Formula, System, Theory, Remark, Result
OH-terminated amorphous Al₂O₃ (7.2 OH nm⁻²), "surface O atom (bonded to H and 2 Al; donating an H bond to O; 2.5 Å below the adsorbate-free surface's top heavy atom) beside intact adsorbed SiCl2, adsorbate coverage of 0.90 per nm²", r2SCAN+rVV10, "one small patch, and a learned potential made the glass; the surface is metastable, as it has a lower form; at best metastable, as a reacted form is lower; a bond of the surface opens", O-H bond distance 1.00 angstrom; min. O-Al bond distance 1.78 angstrom; longest O-Al bond distance 1.80 angstrom; H···acceptor distance of the hydrogen bond donated to O 1.74 angstrom
"SiO₂(101) (α-cristobalite, single SiOH: 4.9 nm⁻²)", "surface O atom (bonded to H and Si, and to Ta of the adsorbate; donating an H bond to O; 0.2 Å below the adsorbate-free surface's top heavy atom) beside intact adsorbed TaCl5, adsorbate coverage of 0.61 per nm²", r2SCAN+rVV10, -, O-H bond distance 0.99 angstrom; O-Si bond distance 1.68 angstrom; r(O_surf–Ta_ads) 2.27 angstrom; H···acceptor distance of the hydrogen bond donated to O 1.94 angstrom
"hydroxylated monoclinic HfO₂(1̄11) surface (2.3 terminal OH/nm², 2.3 bridging OH/nm²)", "O atom (in C3H9HfNO; bonded to H and Hf, and to Hf of the surface) of the adsorbed product of the step (O)2Hf(NEtMe)2* + H2O → (O)2Hf(NEtMe)(OH)* + HNEtMe (earlier: Hf(NEtMe)4 binds at O-H and loses NEtMe as HNEtMe, then the grafted group loses NEtMe as HNEtMe to another O-H), adsorbate coverage of 0.76 per nm²", r2SCAN+rVV10, the product may have lower forms, O-H bond distance 0.96 angstrom; O-Hf bond distance 2.13 angstrom; bond length between adsorbate O and surface Hf 2.18 angstrom; height above the topmost non-hydrogen atom of the adsorbate-free surface 0.4 angstrom